| Compound | System | Theory | Remark | Harmonic wavenumber [cm-1] | Harmonic wavenumber (³⁴S in place of ³²S at the defect's S) [cm-1] |
|---|---|---|---|---|---|
| low quartz (SiO2) | complex formed by a zirconium atom occupying a silicon lattice site and a sulfur atom occupying an oxygen lattice site, charge +3, C1 symmetry, local vibrational mode: the only one, mainly a stretch of O-S, in a phonon gap | r²SCAN | its lab check passed, but had no case like this; may lie within the host's longitudinal optical band | 891 | 885 |